Simulation summary

| Formula | Symmetry | Case | Theory | Remark | Formation energy [eV] |
|---|---|---|---|---|---|
| NaHF2 | Pnnm | neutral F vacancy, 32-atom cell, from the pure elements | hybrid DFT (HSE06) | doubtful: it includes the strain energy of another functional's geometry | 6.61 |
| PtPd12Sn3 | P4/mmm | neutral vacant Pd site (VPd) (site 1 of 5), 32-site supercell, all Δμ = 0 relative to the elemental phases | r2SCAN+SOC | doubtful: it includes the strain energy of another functional's geometry | 1.29 |
| Cd4Zn4S5Te3 | P3m1 | neutral S vacancy (site 1 of 5), 48-atom cell, from the pure elements | DFT (PBEsol) | - | 2.85 |
| La2Pt4SnSi3 | P-4m2 | neutral vacant Si site (VSi) (5-fold site), 30-site supercell, all Δμ = 0 relative to the elemental phases | PET-MAD-S 1.6 (machine-learned potential) | - | 2.46 |
| ZrPdSb | Pnma | neutral antisite Zr on the Pd sublattice (ZrPd), 24-site supercell, all Δμ = 0 relative to the elemental phases | DFT (LDA) | doubtful: it includes the strain energy of another functional's geometry | 0.92 |
| Nb14WPt | Cmmm | neutral C interstitial defect (C_i), 32-site supercell, all Δμ = 0 relative to the elemental phases | PET-OMAD-S (machine-learned potential) | - | -0.41 |
| Ca5In2 | C2/c | neutral vacant In site (VIn), In-rich limit, 28-atom supercell | PET-OMat-S (machine-learned potential) | - | 2.02 |
| Lu2ScAlO6 | R3 | neutral interstitial O (O_i), 40-site supercell, all Δμ = 0 relative to the elemental phases | DFT (r2SCAN) | - | 0.58 |
| Zr2CoSi | Pmc2_1 | neutral vacant Si site (VSi), 32-site supercell, all Δμ = 0 relative to the elemental phases | hybrid DFT (HSE06) | doubtful: it includes the strain energy of another functional's geometry | 3.25 |
| ZrAuGe2 | P4/mmm | neutral antisite Ge on the Au sublattice (GeAu), 32-site supercell, all Δμ = 0 relative to the elemental phases | hybrid DFT (HSE06) | doubtful: it includes the strain energy of another functional's geometry | 0.81 |
| V3P | I-4 | neutral C interstitial defect (C_i), 32-site supercell, all Δμ = 0 relative to the elemental phases | r2SCAN+D3(BJ)-ATM | - | 1.01 |
| Ni6In2SnSb | P-6m2 | neutral antisite Sb on the In sublattice (SbIn), 30-site supercell, all Δμ = 0 relative to the elemental phases | vdW-DF2 | - | -0.18 |
| Hf4SiN3 | P6_3/mmc | neutral interstitial Si (Si_i), 48-site supercell, all Δμ = 0 relative to the elemental phases | DFT (PBEsol) | doubtful | 1.14 |
| Ca2Ir2GeSi | P4mm | neutral H interstitial defect (H_i), 24-site supercell, all Δμ = 0 relative to the elemental phases | DFT (PBEsol) | - | -0.48 |
| Sc4P3Te | P63/mmc | neutral Te interstitial, 48-atom cell, from the pure elements | hybrid DFT (HSE06) | doubtful: it includes the strain energy of another functional's geometry | 5.07 |
| CdZn2S2Te | P3m1 | neutral vacant Zn site (VZn) (next to 3 S and 1 Te), 24-site supercell, all Δμ = 0 relative to the elemental phases | DFT (r2SCAN) | doubtful | 2.98 |
| BaYIn2 | P4/mmm | neutral Y-on-In antisite, 32-atom cell, from the pure elements | DFT (PBEsol) | - | 1.47 |
| CePtAl4Ge2 | R-3m | neutral interstitial Al (Al_i), 32-site supercell, all Δμ = 0 relative to the elemental phases | DFT (PBEsol) | - | 0.88 |
| TlAlF4 | C2/c | neutral vacant F site (VF) (1-fold site), 24-site supercell, all Δμ = 0 relative to the elemental phases | hybrid DFT (HSE06) | doubtful: it includes the strain energy of another functional's geometry | 5.88 |
| SrCa3Au4 | P4/mmm | neutral Ca-on-Au antisite, 32-atom cell, from the pure elements | r2SCAN+SOC | doubtful: it includes the strain energy of another functional's geometry | 1.89 |
| Mg2GeO4 | Fddd | neutral vacant Ge site (VGe), 28-site supercell, all Δμ = 0 relative to the elemental phases | PBEsol+D3(BJ) | doubtful: it includes the strain energy of another functional's geometry | 11.38 |
| Fe4Cu3CdO12 | Im-3 | neutral vacant Fe site (VFe), 40-site supercell, all Δμ = 0 relative to the elemental phases | DFT (PBEsol) | doubtful | 4.07 |
| Pt9Pd2Au | P4/mmm | neutral vacant Pt site (VPt) (site 2 of 4), 24-site supercell, all Δμ = 0 relative to the elemental phases | PET-OMAD-S (machine-learned potential) | - | 1.14 |
| In4Ga2As5Sb | P1 | neutral vacant As site (VAs) (site 1 of 5), 24-site supercell, all Δμ = 0 relative to the elemental phases | DFT (PBEsol) | - | 2.23 |
| Y2Ir3CoGa4 | P-4m2 | neutral vacant Ga site (VGa) (site 3 of 3), 30-site supercell, all Δμ = 0 relative to the elemental phases | r2SCAN+SOC | - | 1.95 |
| Sc14HfTi | Amm2 | neutral vacant Sc site (VSc) (site 7 of 7), 32-site supercell, all Δμ = 0 relative to the elemental phases | MACE-MPA-0 (machine-learned potential) | - | 2.03 |
| Sc3Pd2Ge4 | C2/m | neutral vacant Sc site (VSc) (13-fold site), 27-site supercell, all Δμ = 0 relative to the elemental phases | PET-MAD-S 1.6 (machine-learned potential) | - | 2.98 |
| TaWV2S8 | P3m1 | neutral vacant S site (Va_S) (site 6 of 8), 36-site supercell, all Δμ = 0 relative to the elemental phases | rev-vdW-DF2 | - | 1.51 |
| TaMoS3Se | P3m1 | neutral vacant S site (VS) (site 6 of 6), 36-site supercell, all Δμ = 0 relative to the elemental phases | HSE06+D3(BJ) | doubtful: it includes the strain energy of another functional's geometry | 3.28 |
| Cd2Zn3S3Se2 | Cm | neutral vacant S site (VS) (next to 4 Zn), 30-site supercell, all Δμ = 0 relative to the elemental phases | optB88-vdW | doubtful: it includes the strain energy of another functional's geometry | 3.64 |
| SrNi2Al9 | P6/mmm | neutral vacant Al site (VAl) (10-fold site), 24-site supercell, all Δμ = 0 relative to the elemental phases | hybrid DFT (HSE06) | doubtful: it includes the strain energy of another functional's geometry | 0.98 |
| Zn2InAl3O8 | R-3m | neutral Zn-on-Al antisite, 28-atom cell, from the pure elements | DFT (PBEsol) | - | 5.77 |